Computed values

pristine p(2×2)-reconstructed Ge(100) with buckled dimers, surface Ge atom (bonded to 3 Ge; 0.8 Å below the surface's top heavy atom; one of 4 alike) / r2SCAN ΔSCF on r2SCAN+rVV10 geometries (remark: a 3p hole stands in for the 3d one) / initial-state part of BE(Ge 3d5/2) − BE(substrate Ge 3d5/2): 0.31 eV